LDA run on trigonal ScIn2N3 in P-3m1, no. 164, (10-10) surface plane, 8.5 Å film finished: calculated VBM–CBM gap = 0.00 eV
HSE06 run on trigonal Co3Ni2Cu5 in P3m1, no. 156 (remark: doubtful: it includes the strain energy of another functional's geometry) finished: E_form = 0.05 eV per atom
optB88-vdW run on monoclinic TiV5 in C2/m, no. 12, scandium at the titanium position, 1 in 4 (remark: doubtful: it includes the strain energy of another functional's geometry) finished: substitution energy = 0.71 eV
AM05 run on C15 PuAl2, neutral vacant aluminum site, 24-atom cell (remark: doubtful) finished: net μ_spin per cell = 0.010 μ_B, largest atomic spin magnetic moment = 4.767 μ_B
r²SCAN run on tetragonal K2CaCdSb2 in P-4m2, no. 115, tin at the antimony position, 1 in 8 finished: net μ_spin per cell = 1 μ_B, largest atomic spin magnetic moment = 0.362 μ_B
PBEsol run on Ti4NbCN4 in I4/mmm, neutral Ti vacancy (next to 6 N), 50-atom cell, from the pure elements finished: E_form = 3.56 eV
r²SCAN run on monoclinic Sc5AsTe5 in C2/m, no. 12, neutral vacant tellurium site (site 3 of 3), 33-atom cell finished: density of states within about 0.4 eV of the Fermi energy = 0.466 states/eV per atom
HSE06 run on triclinic potassium hydrogen selenite (KHSeO3) in P-1, no. 2 finished: unit-cell parameter a = 5.158 Å, unit cell dimension b = 5.771 Å, lattice parameter c = 6.768 Å, ρ = 3.091 g/cm3, ⟨d_NN⟩ = 1.626 Å, shortest interatomic distance = 0.996 Å
r2SCAN+D4 run on triclinic Mg3CdZn2Te6 in P1, no. 1, antimony at the tellurium position (site 5 of 6), 1 in 24 (remark: doubtful: it includes the strain energy of another functional's geometry) finished: substitution energy = 2.22 eV
r²SCAN run on monoclinic Fe8Co2Si in C2/m, no. 12 finished: density of states within about 0.4 eV of the Fermi energy = 0.518 states/eV per atom, spin polarisation near the Fermi level = -35.27 %, largest atomic spin magnetic moment = 2.693 μ_B
PBEsol run on Ca2OsInO6 in P21/c, neutral Ca vacancy, 40-atom cell, from the pure elements (remark: not the ground state) finished: E_form = 5.87 eV
HSE12s run on orthorhombic Ir2RhAl8 in Immm, no. 71, (001) surface plane, 17.1 Å film finished: density of states within about 0.2 eV of the Fermi energy = 0.250 states/eV per atom
LDA run on tetragonal VIr3In2 in P4/mmm, no. 123, (110) surface plane, 6.2 Å film (remark: doubtful: it includes the strain energy of another functional's geometry) finished: surface energy σ = 2.25 J m⁻²
PET-OMat-S (machine-learned potential) run on HfSnPtS6, Al substituting for Pt in a sheet, 1 in 4 finished: substitution energy = -1.18 eV
AM05 run on tetragonal Zn3Ga2Ge3N8 in P-4, no. 81, arsenic at the nitrogen position (next to 1 Ga, 2 Ge and 1 Zn), 1 in 16 finished: calculated largest eigenvalue gap in the neighborhood of the Fermi level = 0.654 eV, calculated E_LUMO − E_HOMO = 0.654 eV
r²SCAN run on monoclinic Y7ScSi8 in C2/m, no. 12, far pair finished: density of states within about 0.4 eV of the Fermi energy = 0.493 states/eV per atom, binding energy E_b of the defect pair (negative for attraction) = -0.004 eV
MACE-MPA-0 (machine-learned potential) run on wolframite indium niobate, iridium at the niobium position, 1 in 4 finished: substitution energy = 7.33 eV
PBEsol run on orthorhombic CaIrGaSn in Cmc21, no. 36, arsenic at the tin position, 1 in 8 finished: density of states within about 0.4 eV of the Fermi energy = 0.442 states/eV per atom
PBEsol run on UFe2CSi in Cmcm, (100) surface, 3.7 Å film finished: surface energy σ = 2.52 J m⁻²
optB88-vdW run on TiNb2WAl12 in Cmm2, neutral Ti-on-Al antisite (next to 8 Al, 2 Ti and 2 W), 48-atom cell, from the pure elements (remark: doubtful: it includes the strain energy of another functional's geometry) finished: E_form = 0.73 eV
PBEsol run on monoclinic aluminum antimonate (AlSbO4) in C2/m, no. 12 finished: atomic volume = 11.9 Å³ per atom
HSE06 run on trigonal Ca2Au2PSb in P3m1, no. 156, (11-20) surface plane, 6.7 Å film finished: VBM depth below vacuum = 4.68 eV
HISS run on SrCaGe in P4/nmm, (100) surface, 17.1 Å film finished: VBM depth below vacuum = 3.01 eV
HSE06+D3 run on Hf2PtSe4S2 in Cm finished: calculated VBM–CBM gap = 1.54 eV